DFT results

Compound, Symmetry, Case, Theory, Lattice parameter a [Å], Mean distance between the dopant and its 8 nearest neighbours [Å], Relative change in volume per atom [%]
AuIn2, Fm-3m, "Ag substituting for Au, 12.5% Ag", DFT (PBEsol), 6.528, 2.827, 0.205